## Co (P63/mmc, no. 194), cleavage fracture along a (0001) sheet of H_i defects, Γ_H = 6.37 nm⁻² (1 per 3 primitive 2D cells), cell charge q = 0, cleaved between atomic planes spaced by 1.98 Å
GGA-PBEsol results
remark: not checked against measurements
relaxed W_sep (total for the two surfaces): 4.43 J/m2

## the gas-phase dissociative electron attachment e⁻ + SeH(vinyl) → SeH⁻ + C2H3
PBE0-D3(BJ)//ωB97X-D3(BJ) results
remark: not checked against measurements
thermochemical reaction threshold ΔE(0 K): 1.01 eV

## amorphous In-Zn oxide (In:Zn = 1:5), O atom (bonded to 1 In and 3 Zn; 2.33 Å from the defect) at interstitial H (charge -1; as H on metal; nearest metals Zn at 1.6 Å, Zn at 1.7 Å, Zn at 2.7 Å, Zn at 2.8 Å and In at 2.8 Å)
r²SCAN results
remark: such values missed their lab check; a learned potential made the glass; usually not the lowest form at this charge
oxygen-17 quadrupolar coupling C_Q: -2.67 MHz
η (EFG): 0.59

## gaseous CoO2, name: cobalt dioxide
ωB97X-D3(BJ) results
remark: a ground state's spin is unsure
charge on the Co atom from Hirshfeld population analysis (HPA): 0.61 e
least positive oxygen partial atomic charge (Hirshfeld): -0.32 e
maximum O partial atomic charge (Hirshfeld): -0.30 e
Hirshfeld atomic spin population of cobalt: 2.81
lowest Hirshfeld spin population among the oxygen atoms: -0.76
maximum Hirshfeld N_α − N_β on one O atom: 0.95

## Al- and Nb-codoped o-HfO2 (Pca2₁), Al at 6.25% and Nb at 6.25% of the cation sublattice, zero external stress, single Hf28Al2Nb2O64 SQS cell, lowest-lying free (unconstrained) switching path found, 32-f.u. cell
HSE06 on r²SCAN+rVV10 geometries results
remark: not checked against measurements
energy barrier to polarisation reversal, ΔE_b: 28.2 meV per formula unit

## SiPh(OMe)3 adsorbed on hydroxylated α-Al2O3(0001), with 15.3 bridging OH per nm², molecular adsorption, coverage 0.73 nm⁻²
r²SCAN+rVV10 results
remark: not checked against measurements
binding energy to the surface (negative if bound): -1.14 eV

## amorphous indium-zinc oxide (2:1 In:Zn), In atom (neighbours O at 2.12, 2.14, 2.14, 2.14 and 2.18 Å; nearest metal Zn at 3.18 Å; 4.81 Å from the defect) at an O vacancy holding one H (charge 0; as H on metal; the missing O was bonded to 2 In and 1 Zn; nearest metals In at 2.0 Å, In at 2.0 Å, Zn at 3.0 Å, Zn at 3.3 Å and In at 3.7 Å)
LAK on r²SCAN geometries results
remark: a learned potential made the glass; it may ionize in a larger cell; this form is never the stable one in HSE06
N_s↑ − N_s↓ in the atom's PAW sphere: 0.002 electrons
atomic p spin population (PAW sphere): 0.000 electrons
l = 2 spin population in the atom's PAW augmentation sphere: 0.000 electrons

## the gas-phase ligand exchange Nb(CH3O)5 + Al(CH3)3 → Nb(CH3O)4(CH3) + Al(CH3O)(CH3)2
collision-limit rate theory on r²SCAN-D4//ωB97X-D3(BJ) results
remark: not checked against measurements; no saddle was found, and the real rate may be far lower; the pair may be trapped as a complex
log10 rate constant (upper bound, cm3 molecule-1 s-1, 100 °C, high-P limit): -9.6
log10 rate constant (upper bound, cm3 molecule-1 s-1, 200 °C, high-P limit): -9.5
log10 rate constant (upper bound, cm3 molecule-1 s-1, 300 °C, high-P limit): -9.5
log10 rate constant (upper bound, cm3 molecule-1 s-1, 400 °C, high-P limit): -9.4

## elementary step *SiCl3N(C(CH3)(NCH(CH3)2))(CH(CH3)2) → *iPr-amd + *SiCl3 on NiSi(111) (Ni/Si-terminated), iPr-amd: N,N'-diisopropylacetamidinate
rev-vdW-DF2 results
remark: this method missed its lab check; only an estimate, as no saddle converged
E_TS − E(gas-phase reactant): 0.10 eV

## gas-phase dissociation WF6(NHMe2)⁻ (in loosely held pieces) → WF5(NHMe2)⁻ + F
ωB97M-V//ωB97X-D3(BJ) results
remark: not checked against measurements
dissociation energy D_0: 4.87 eV

## gaseous SiEtCl⁺, doublet, cation of: chloro(ethyl)silicon
ωB97X-D3(BJ) results
silicon–carbon distance (centre to ligand): 1.872 angstrom
r(Si-Cl): 1.970 angstrom
C–Si–Cl interatomic angle: 118 deg

## β-Si3N4 (P63/m, no. 176), nearest-neighbor Ti_Si–H_i pair, charge 0, spin 1/2, about Cs symmetry, nucleus: Ti with 5 N at 1.91 to 2.54 Å and 1 H at 2.32 Å, part of the defect and with the most spin
r²SCAN on HSE06 geometries results
local spin population from Voronoi analysis: 0.835 electrons